HSEsol run on PbMg7Ga16Te16Se16 (C2) finished: magnetic moment = 0.0 Bohr magnetons per atom
r²SCAN run on Sb3AsTe6 (R3m, rhombohedral) finished: G-modulus = 15 GPa, elastic modulus (E) = 36 GPa